DFT results

TiHf (No. 12) by DFT (PBEsol) (remark: doubtful: it includes the strain energy of another functional's geometry) -> mixing energy relative to Hf and Ti in the P63/mmc structure 32.82 meV/atom